Formula	Space group	System	Functional	Remark	Result
Sc2PdAg	P4/mmm	(110) slab, 11.7 Å film	DFT-PBEsol	-	surface energy σ 1.27 J/m²
Ti2CoCu	P4mm	-	SevenNet-l3i5 (machine-learned potential)	doubtful: it relaxed to a cell whose proportions differ from the given one's by over 8%	bulk elastic modulus 198 GPa